{"formula": "Ta4In", "sg": "C2/m", "case": "(100) surface, 6.8 Å film", "xc": "HSE06 hybrid DFT", "remark": "doubtful: the cells may differ in a second way, such as a distortion that only some of them made, so their differences needn't come from the stated change", "density of states within about 0.2 eV of the Fermi level [states/eV per atom]": 0.903}
{"formula": "Hf5RhSb2(101)", "sg": "I4/mcm, #140", "case": "4.9 Å film", "xc": "HSE06 hybrid DFT", "work function [eV]": 4.08}
{"formula": "Ti4CuGa5", "sg": "P4/m", "xc": "r2SCAN+SOC", "remark": "doubtful: it includes the strain energy of another functional's geometry", "energy of formation [eV per atom]": -0.46}
{"formula": "CsMo3Te3", "sg": "P63/m, #176", "xc": "rev-vdW-DF2", "calculated band gap [eV]": 0.00}
{"formula": "Al5P4Sb(100)", "sg": "I-4, #82", "case": "17.7 Å film", "xc": "DFT (PBEsol)", "electron affinity [eV]": 4.53}
{"formula": "Co7Al12", "sg": "P-1, #2", "case": "Ge-for-Al substitution (site 4 of 6), 1 in 24", "xc": "DFT (PBEsol)", "density of states within about 0.4 eV of the Fermi level [states/eV per atom]": 0.564}
{"formula": "Mg2Au3Ag2Hg2", "sg": "Cm, #8", "xc": "DFT (PBEsol)", "density [g/cm³]": 13.04, "mean distance to the nearest neighbour [Å]": 2.851, "lattice constant a [Å]": 9.543, "lattice constant b [Å]": 4.023, "lattice constant c [Å]": 8.908, "β of the conventional cell [°]": 110.7}
{"formula": "rock-salt ZnO", "sg": "Fm-3m", "case": "N substituting for O, 6.25% N", "xc": "DFT (PBEsol)", "calculated widest gap near the Fermi level [eV]": 0.682, "calculated gap between filled and empty levels [eV]": 0.000, "lab value": "undoped ZnO (wurtzite, P63mc): band gap 3.37 eV"}
{"formula": "CsCdBiBr6", "sg": "P312, #149", "xc": "AM05", "calculated widest gap near the Fermi level [eV]": 3.556, "calculated gap between filled and empty levels [eV]": 3.556}
{"formula": "ZrTi5NbN7", "sg": "Cm, #8", "case": "O-for-N substitution (site 1 of 7), 1 in 21", "xc": "HSE06 hybrid DFT", "substitution energy [eV]": -1.69}
{"formula": "Y5Ge3", "sg": "P63/mcm, #193", "case": "Ca-for-Y substitution (8-fold site), 1 in 20", "xc": "optB88-vdW", "density of states within about 0.4 eV of the Fermi level [states/eV per atom]": 0.592}
{"formula": "Sr3Mg2In9", "sg": "C2/m", "xc": "DFT (PBEsol)", "density of states within about 0.4 eV of the Fermi level [states/eV per atom]": 0.396}
{"formula": "Ba2P", "sg": "Cmce, #64", "case": "Sr-for-Ba substitution, 1 in 16", "xc": "SOGGA", "density of states within about 0.4 eV of the Fermi level [states/eV per atom]": 0.686}
{"formula": "GaAl2P3", "sg": "P21, #4", "case": "Hg-for-Ga substitution, 1 in 4", "xc": "r2SCAN+rVV10", "calculated widest gap near the Fermi level [eV]": 1.648, "calculated gap between filled and empty levels [eV]": 0.000}
{"formula": "B11 TiAg", "case": "Na-for-Ti substitution, 1 in 16", "xc": "DFT (PBEsol)", "density of states within about 0.4 eV of the Fermi level [states/eV per atom]": 0.668}
{"formula": "YVGe", "sg": "P4/nmm, #129", "xc": "HSEsol", "net moment [μB per atom]": 0.19}